DFT results

Within RPBE on r2SCAN geometries, one impact of a neutral 25 eV Ar atom on Si(100)-(2×1), with one H on each dimer atom, after adding 5.1 HF per nm² (normal incidence, aim point 0.1 Å from the highest-lying Si, line–atom distances 1.17 Å (H, 1.0 Å above top) and 1.29 Å (H, 0.5 Å above top), 0 K slab) (remark: not checked against measurements; a longer run might end differently; one trajectory, not a mean) is found to have a lasting energy change (of the relaxed slab and whatever left it, at rest, over the untouched slab and the free projectile) of 2.96 eV.